Simulation summary

According to hybrid DFT (HSE06), interstitial C in monoclinic gallium oxide (in the q = +4 charge state) (remark: rough, as a distortion around the defect is nearly unstable) has an on-site IFC of C (softest axis) of 22.6 eV/Å², an intermediate principal on-site spring constant k_mid of carbon of 63.2 eV/Å² and a C self-force constant along the stiffest principal axis of 85.7 eV/Å². According to DFT (PBEsol), C on Zn's site in ZnTe (space group F-43m) (neutral) (remark: from a small supercell, whose images affect the defect strongly) has a C self-force constant (same in all directions) of 6.4 eV/Å².